Calculated properties

With binary-encounter-Bethe (BEB) theory on G0W0 levels//ωB97X-D3(BJ), we obtain for gaseous LaCl2(SH) (name: dichloro(sulfanyl)lanthanum) (remark: not checked against measurements) a total ionization cross section at an incident electron energy of 70 eV of 17.0 Å², a total ionization cross section at an incident electron energy of 100 eV of 16.0 Å², a total ionization cross section at an incident electron energy of 200 eV of 12.0 Å², a total ionization cross section at an incident electron energy of 500 eV of 6.77 Å² and a total ionization cross section at an incident electron energy of 1000 eV of 4.03 Å².
Calculations on gaseous Pt(OH)(hfac) (name: (hexafluoroacetylacetonato)(hydroxo)platinum) with binary-encounter-Bethe (BEB) theory on G0W0 levels//ωB97X-D3(BJ) (remark: not checked against measurements) yield a total ionization cross section at an incident electron energy of 70 eV of 25.4 Å², a total ionization cross section at an incident electron energy of 100 eV of 26.5 Å², a total ionization cross section at an incident electron energy of 200 eV of 23.3 Å², a total ionization cross section at an incident electron energy of 500 eV of 14.9 Å² and a total ionization cross section at an incident electron energy of 1000 eV of 9.36 Å².
With binary-encounter-Bethe (BEB) theory on G0W0 levels//ωB97X-D3(BJ), we obtain for gaseous GeMeBr2 (name: dibromo(methyl)germanium) (remark: not checked against measurements) a total ionization cross section at an incident electron energy of 70 eV of 15.4 Å², a total ionization cross section at an incident electron energy of 100 eV of 14.4 Å², a total ionization cross section at an incident electron energy of 200 eV of 10.7 Å², a total ionization cross section at an incident electron energy of 500 eV of 5.94 Å² and a total ionization cross section at an incident electron energy of 1000 eV of 3.52 Å².
Calculations on gaseous PMe2(NiPr2) (name: (diisopropylamino)dimethylphosphine) with binary-encounter-Bethe (BEB) theory on G0W0 levels//ωB97X-D3(BJ) (remark: not checked against measurements) yield a total ionization cross section at an incident electron energy of 70 eV of 30.9 Å², a total ionization cross section at an incident electron energy of 100 eV of 29.7 Å², a total ionization cross section at an incident electron energy of 200 eV of 23.1 Å², a total ionization cross section at an incident electron energy of 500 eV of 13.4 Å² and a total ionization cross section at an incident electron energy of 1000 eV of 8.04 Å².